With DD-r²SCAN, we obtain for a Tc-for-Si substitution (TcSi) in 4H-SiC (on the quasi-cubic site of Si, net spin 2 μB at charge +1 and 1 μB at charge 0) (remark: such values missed their lab check) an emission width at 0 K (electron capture at charge +1) of 0.32 eV and an emission width at 0 K (hole capture at charge 0) of 0.33 eV.
With DD-r²SCAN, we obtain for a Mo-for-Hf substitution (MoHf) in baddeleyite-type HfO2 (net spin 1 μB at charge -3 and 0 μB at charge -4, in a metastable form at charge -3) (remark: one charge is never the lowest (negative U); the host also self-traps holes; such values missed their lab check) an emission width at 0 K (hole capture at charge -4) of 0.48 eV.
Calculations on a Te–Au defect pair (TeSi–AuSi) in diamond cubic Si (net spin 2 μB at charge +1 and 1 μB at charge 0) with DD-r²SCAN (remark: the spin is unsure; such values missed their lab check) yield an emission width at 0 K (electron capture at charge +1) of 0.11 eV and an emission width at 0 K (hole capture at charge 0) of 0.11 eV.
With HSE06, we obtain for a vacancy–Sc defect pair (VN–ScGa) in hexagonal GaN (net spin 0 μB at charge +1 and 1 μB at charge 0) (remark: such values missed their lab check) an emission width at 0 K (hole capture at charge 0) of 0.39 eV.
With HSE06, we obtain for Ta on Si's site in beta-Si3N4 (space group P63/m) (net spin 0 μB at charge -1 and 1 μB at charge -2) (remark: the spin is unsure; such values missed their lab check) an emission width at 0 K (hole capture at charge -2) of 0.52 eV.
With r²SCAN, we obtain for a vanadium-for-Si substitution in alpha-quartz SiO2 (net spin 0 μB at charge +1 and 1 μB at charge 0) (remark: such values missed their lab check) an emission width at 0 K (electron capture at charge +1) of 0.67 eV and an emission width at 0 K (hole capture at charge 0) of 0.65 eV.